Calculated properties

DFT-r2SCAN predicts that interstitial C near the interface of SiO2 on the polar faces of 4H-SiC (0.9 Å into the amorphous SiO2 from interface 2, the C face, (000-1), of 4H-SiC against SiO2, bonded to 2 O + 1 Si at charge +1, bonded to 2 O + 2 Si at charge -2) (remark: one site in one model; one charge is only metastable; includes a wider rearrangement of the stack; the defect moves or rebonds away from this site; the same calculation in HSE06 missed its lab check) has a transition level above valence band of 4H-SiC (+1/0) of -0.59 eV.
DFT-HSE06 gives an O vacancy near the interface of Al2O3 on 4H-SiC(0001) (1.8 Å into the amorphous Al2O3 from interface 2, the C face, (000-1), of 4H-SiC against Al2O3, at a site bonded to 3 Al) (remark: one site in one model; this method missed its lab check) a transition level above valence band of 4H-SiC (+1/0) of 1.18 eV, a transition level below conduction band of 4H-SiC (+1/0) of 1.96 eV, a transition level above valence band of amorphous Al2O3 (+1/0) of 3.46 eV and a transition level below conduction band of amorphous Al2O3 (+1/0) of 1.98 eV.